DFT-PBEsol predicts that cadmium magnesium zinc oxide (CdMg$_{4}$ZnO$_{6}$) in Cm has an energy of mixing ΔE$_{mix}$ (reference states: CdZn$_{5}$O$_{6}$ and CdMg$_{5}$O$_{6}$, both in space group Cm) of -2.258 meV per atom.